First-principles data

| crystal | space group | theory | calculated direct band gap [eV] |
|---|---|---|---|
| NbCs3SeTe3 | R3m | AM05 | 1.463 |